Calculated properties

We ran r2SCAN on ordered GaAs$_{0.5}$Sb$_{0.5}$ [P3m1] (+1.2% uniaxial strain along [11-20]) and found that its mean atomic volume is 26.0 Å3/atom.